{"formula": "NbSi2(s) formation via Nb(CH3)3Cl2(g) + 9/4 SiH3CH3(g) → NbSi2(s) + 1/4 SiCl2(g) + 21/4 CH4(g) + 3/2 HCl(g)", "xc": "ωB97M(2) with measured sublimation enthalpies and rev-vdW-DF2's formation energy of the solid", "remark": "the same calculation in ωB97M-V missed its lab check", "ΔrH(298 K) [eV]": -4.23}
{"formula": "reaction Sc(Me-amd)3(g) + SiH3Cl(g) → ScSi(s) + 3 C2H4(g) + 6 HCN(g) + 11/2 H2(g) + HCl(g)", "case": "Me-amd: N,N'-dimethylacetamidinate", "xc": "ωB97M-V with measured sublimation enthalpies and rev-vdW-DF2's formation energy of the solid", "remark": "this method missed its lab check", "ΔrH(298 K) [eV]": 13.01}
{"formula": "the reaction 5 Ti(CH3)Cl3(g) + 27/2 Si2Cl6(g) + 5/2 H2(g) → Ti5Si3(s) + 24 SiCl4(g) + 5 CH4(g)", "xc": "ωB97M(2) with measured sublimation enthalpies and rev-vdW-DF2's formation energy of the solid", "remark": "the same calculation in ωB97M-V missed its lab check", "ΔrH(298 K) [eV]": -8.39}
{"formula": "the reaction 5 MoH2Cp2(g) + 3 SiH3N(CH3)2(g) → Mo5Si3(s) + 10 CpH(g) + 3 CH3NCH2(g) + 6 H2(g)", "xc": "ωB97M-V with measured sublimation enthalpies and rev-vdW-DF2's formation energy of the solid", "remark": "this method missed its lab check", "ΔrH(298 K) [eV]": -1.17}
{"formula": "reaction Ti(N(CH3)2)3Cp(g) + 2 SiH3N(CH3)2(g) → TiSi2(s) + CpH(g) + 3 HN(CH3)2(g) + 2 CH3NCH2(g) + 2 H2(g)", "xc": "ωB97M(2) with measured sublimation enthalpies and rev-vdW-DF2's formation energy of the solid", "remark": "the same calculation in ωB97M-V missed its lab check", "ΔrH(298 K) [eV]": 2.96}
{"formula": "the reaction Rh(MeCp)(chd)(g) + 12 H2O(g) → Rh(s) + C6H6(g) + 6 CO2(g) + 33/2 H2(g)", "case": "chd: 1,3-cyclohexadiene", "xc": "ωB97M-V with measured sublimation enthalpies", "remark": "this method missed its lab check", "ΔrH(298 K) [eV]": 4.28}
{"formula": "reaction 1/2 Al(C2H5)3(g) + 1/2 [Cu(Me-amd)]2(g) → Cu(s) + 1/2 Al(Me-amd)(C2H5)2(g) + 1/2 HMe-amd(g) + 1/2 C2H4(g)", "case": "HMe-amd: N,N'-dimethylacetamidine, Me-amd: N,N'-dimethylacetamidinate", "xc": "ωB97M-V with measured sublimation enthalpies", "remark": "this method missed its lab check", "ΔrH(298 K) [eV]": -0.96}
{"formula": "reaction Ir(C2H4)2Cp(g) + 9/4 H2O(g) → Ir(s) + 7/8 CpH(g) + 7/4 C2H4(g) + 9/8 CO2(g) + 21/8 H2(g)", "xc": "CCSD(T) with measured sublimation enthalpies", "ΔrH(298 K) [eV]": 1.09}
{"formula": "reaction Ni(dmap)2(g) + 2 Al(CH3)3(g) + H2(g) → Ni(s) + 2 Al(dmap)(CH3)2(g) + 2 CH4(g)", "case": "dmap: 1-dimethylamino-2-propoxide", "xc": "CCSD(T) with measured sublimation enthalpies", "ΔrH(298 K) [eV]": -4.98}
{"formula": "reaction CoCp(CO)2(g) + 1/2 CH3CH(CH3)OH(g) → Co(s) + CpH(g) + 1/2 CH3C(CH3)O(g) + 2 CO(g)", "xc": "ωB97M-V with measured sublimation enthalpies", "remark": "this method missed its lab check", "ΔrH(298 K) [eV]": 0.17}
{"formula": "reaction Co(acac)2(g) + Si2H6(g) → CoSi2(s) + 2 CH3CCH(g) + 2 HCHO(g) + 2 CO(g) + 4 H2(g)", "case": "acac: acetylacetonate", "xc": "ωB97M(2) with measured sublimation enthalpies and rev-vdW-DF2's formation energy of the solid", "remark": "the same calculation in ωB97M-V missed its lab check", "ΔrH(298 K) [eV]": 5.37}
{"formula": "the reaction MoO2Cl2(g) + 9 SiH2I2(g) → MoSi2(s) + 2 SiI3OH(g) + 4 SiHI3(g) + SiCl2(g) + 6 H2(g)", "xc": "ωB97M-V with measured sublimation enthalpies and rev-vdW-DF2's formation energy of the solid", "remark": "this method missed its lab check", "ΔrH(298 K) [eV]": -4.76}